Simulation summary

LDA predicts that C-site B (BC) (site 1 of 2) in AlC3Ti4 (space group P63/mmc, hexagonal) (16.7% B doping) has a D(E) averaged from about 0.4 eV below to about 0.4 eV above E_F of 0.392 states/eV per atom.
r²SCAN gives MAX-phase CGeV2 a D(E) averaged from about 0.2 eV below to about 0.2 eV above E_F of 0.607 states/eV per atom.